Compound	System	Functional	Remark	Result
In$_2$O$_3$ with an amorphous structure	O atom (bonded to 3 In; 2.21 Å from the defect) at an O vacancy holding two H (charge +2; as one H on metal and a hydroxyl; the missing O was bonded to 3 In; nearest metals In at 2.2 Å, In at 2.3 Å, In at 2.4 Å, In at 3.2 Å and In at 3.2 Å)	LAK on r²SCAN geometries	such values missed their lab check; a learned potential made the glass	quadrupole coupling C_Q of ¹⁷O 4.85 MHz
amorphous In-Zn oxide (In:Zn = 2:1)	O atom (bonded to 3 In and 1 Zn; 3.87 Å from the defect) at interstitial H (charge -1; as a hydroxyl; nearest metals In at 2.4 Å, In at 2.7 Å, In at 2.7 Å, In at 2.8 Å and Zn at 2.8 Å)	HSE06 on r²SCAN geometries	such values missed their lab check; a learned potential made the glass; the structure isn't a minimum in HSE06; it may ionize in a larger cell; metals trap two of the electrons, and in HSE06 such forms are almost never as stable as charge +1; the sign means little, as η is near 1	quadrupole coupling C_Q of ¹⁷O -0.91 MHz
amorphous In-Ga oxide (In:Ga = 1:5)	O atom (bonded to 3 Ga; 2.23 Å from the defect) at an O vacancy holding one H (charge -1; as H on metal; the missing O was bonded to 1 In and 2 Ga; nearest metals Ga at 1.6 Å, In at 1.7 Å, Ga at 2.2 Å, Ga at 3.3 Å and In at 3.4 Å)	r²SCAN	such values missed their lab check; a learned potential made the glass; metals trap two of the electrons, and in HSE06 such forms are almost never as stable as charge +1; includes a lasting rearrangement of the glass	quadrupole coupling C_Q of ¹⁷O 4.71 MHz; field-gradient asymmetry η 0.43
amorphous ternary oxide containing gallium and zinc in a mole ratio of 5 to 1	O atom (bonded to 3 Ga at 1.83 to 1.99 Å), defect-free quenched configuration #4	HSE06 on r²SCAN geometries	such values missed their lab check; a learned potential made the glass	quadrupole coupling C_Q of ¹⁷O 5.74 MHz
amorphous 4:1:1 indium-gallium-zinc oxide	O atom (bonded to 1 In, 1 Ga and 1 Zn; 3.97 Å from the defect) at interstitial H (charge -1; as H on metal; nearest metals In at 1.9 Å, In at 2.0 Å, In at 2.7 Å, In at 2.9 Å and In at 3.5 Å)	r²SCAN	such values missed their lab check; a learned potential made the glass; usually not the lowest form at this charge	quadrupole coupling C_Q of ¹⁷O 4.19 MHz; field-gradient asymmetry η 0.39
InGaZnO$_4$ with an amorphous structure	O atom (bonded to 2 In and 2 Ga; 3.30 Å from the defect) at an O vacancy with one H 2.3 Å away (charge +1; as H on metal; the missing O was bonded to 1 In, 1 Ga and 2 Zn; the metals nearest to the vacant site are Ga at 2.0 Å, Zn at 2.2 Å, Zn at 2.4 Å, In at 3.0 Å and Ga at 3.1 Å)	HSE06 on r²SCAN geometries	such values missed their lab check; a learned potential made the glass; the sign means little, as η is near 1	quadrupole coupling C_Q of ¹⁷O 3.24 MHz
amorphous 2:1:2 indium-gallium-zinc oxide	O atom (bonded to 2 In and 1 Ga; 2.56 Å from the defect) at interstitial H (charge +1; as a hydroxyl; nearest metals In at 2.5 Å, In at 2.5 Å, In at 2.7 Å, Zn at 3.0 Å and In at 3.3 Å)	LAK on r²SCAN geometries	such values missed their lab check; a learned potential made the glass	quadrupole coupling C_Q of ¹⁷O 4.98 MHz
amorphous ternary oxide containing indium and gallium in a mole ratio of 2 to 1	O atom (bonded to 2 In and 1 Ga at 1.80 to 2.20 Å), defect-free quenched configuration #4	r²SCAN	such values missed their lab check; a learned potential made the glass	quadrupole coupling C_Q of ¹⁷O 4.35 MHz; field-gradient asymmetry η 0.67
amorphous 1:3:2 indium-gallium-zinc oxide	O atom (bonded to 1 In and 2 Ga; 3.77 Å from the defect) at an O vacancy holding one H (charge -1; as H on metal; the missing O was bonded to 2 Ga and 1 Zn; nearest metals Ga at 1.5 Å, Ga at 1.6 Å, Zn at 2.0 Å, Ga at 3.5 Å and Zn at 3.5 Å)	LAK on r²SCAN geometries	such values missed their lab check; a learned potential made the glass; metals trap two of the electrons, and in HSE06 such forms are almost never as stable as charge +1	quadrupole coupling C_Q of ¹⁷O 4.76 MHz
amorphous Ga-Zn oxide (Ga:Zn = 1:5)	O atom (bonded to 4 Zn; 3.82 Å from the defect) at an O vacancy (charge +2; the missing O was bonded to 4 Zn; nearest metals Zn at 2.1 Å, Zn at 2.6 Å, Zn at 2.7 Å, Zn at 2.8 Å and Zn at 3.4 Å)	HSE06 on r²SCAN geometries	such values missed their lab check; a learned potential made the glass	quadrupole coupling C_Q of ¹⁷O -2.89 MHz
amorphous ternary oxide containing indium and zinc in a mole ratio of 1 to 2	O atom (bonded to 2 In and 3 Zn at 2.11 to 2.21 Å), defect-free quenched configuration #3	HSE06 on r²SCAN geometries	such values missed their lab check; a learned potential made the glass	quadrupole coupling C_Q of ¹⁷O -1.74 MHz
amorphous Ga2O3	O atom (bonded to 4 Ga at 1.96 to 2.06 Å), defect-free, quenched sample 6	HSE06 on r²SCAN geometries	such values missed their lab check; a learned potential made the glass	quadrupole coupling C_Q of ¹⁷O -1.90 MHz